We ran GGA-PBEsol on a substitutional Mo impurity at the Sc site (MoSc) in delafossite CuScO2 (space group R-3m, no. 166) (1-in-7 replacement) (remark: doubtful) and found that its net spin moment of the cell is 3 μB and its largest spin moment on one atom is 2.253 μB.

When a substitutional Pb impurity at the Ag site (PbAg) in AgRb2Br3 (space group Pnma, no. 62) (1-in-8 replacement) is calculated with r²SCAN+rVV10, the net spin moment of the cell is 1 μB and the largest spin moment on one atom is 0.342 μB.

When a neutral N vacancy in K2NaCoN6O12 (space group Fm-3) (44-atom cell) is calculated with PBEsol+U, the net spin moment of the cell is 1.002 μB and the largest spin moment on one atom is 0.433 μB.

When a substitutional Mn dopant (MnGe) (site 1 of 2) in ST12 germanium (1-in-48 replacement) is calculated with r²SCAN+rVV10, the net spin moment of the cell is 3 μB and the largest spin moment on one atom is 3.833 μB.

We ran r²SCAN+rVV10 on a neutral In-on-Ba antisite (site 2 of 2) in Ba3In2WO9 (space group P-3m1) (45-atom cell) and found that its net spin moment of the cell is 1 μB and its largest spin moment on one atom is 0.198 μB.

We ran GGA-PBEsol on a substitutional Ga impurity at the Hg site (GaHg) in HgCd5SeTe5 (space group P3m1, no. 156) (1-in-4 replacement) (remark: doubtful: the moment doesn't fit the electron count, so bands are partly filled on this k-mesh) and found that its net spin moment of the cell is 0.555 μB and its largest spin moment on one atom is 0.092 μB.

When a neutral Bi monovacancy (VBi) in BiN9 (space group P-1, no. 2) (supercell of 40 atoms) is calculated with rVV10, the net spin moment of the cell is 2.98 μB and the largest spin moment on one atom is 0.142 μB.

We ran LDA on a substitutional Ni impurity at the Cr site (NiCr) in CrNaSe2 (space group P-3m1, no. 164) (1-in-9 replacement) and found that its net spin moment of the cell is 23 μB and its largest spin moment on one atom is 3.344 μB.

We ran r²SCAN+D3(BJ)-ATM on a neutral S vacancy (site 2 of 5) in Hf4TiS10 (space group P-3m1) (45-atom cell) and found that its net spin moment of the cell is 1.976 μB and its largest spin moment on one atom is 0.537 μB.

When a substitutional Ti impurity at the Sc site (TiSc) (site 1 of 2) in scandium(III) selenide (space group C2/c, no. 15) (1-in-12 replacement) is calculated with r²SCAN, the net spin moment of the cell is 1 μB and the largest spin moment on one atom is 0.831 μB.

We ran r²SCAN on F substituting for O in CoB2SnO6 (space group R-3) (1 in 18) and found that its net spin moment of the cell is 8 μB and its largest spin moment on one atom is 2.490 μB.

When a neutral Li monovacancy (VLi) in IrLiNa2Cl6 (space group R3, no. 146) (supercell of 40 atoms) is calculated with GGA-PBEsol, the net spin moment of the cell is 1 μB and the largest spin moment on one atom is 0.159 μB.